At the PET-OMat-S+D3(BJ) (machine-learned potential) level, a two-dimensional structure of GaTe (two monolayers in the same orientation, tellurium above gallium) shows an interlayer binding energy Eb of the two sheets of 0.295 J m-2.
At the PBE+D3(BJ) level, a sheet of InSbSeTe2 (two layers, turned 180°, Te over Se) shows an interlayer binding energy Eb of the two sheets of 0.393 J m-2.
At the SevenNet-l3i5+D3(BJ) (machine-learned potential) level, a two-dimensional structure of HfSe₂ (untwisted bilayer, Se over a subsurface Se site of the other layer) shows an interlayer binding energy Eb of the two sheets of 0.399 J m-2.
According to DFT (LDA), a two-dimensional structure of GeBi₂Te₄ (180°-twisted bilayer, Te-on-Te stacking) has an interlayer binding energy Eb of the two sheets of 0.103 J m-2.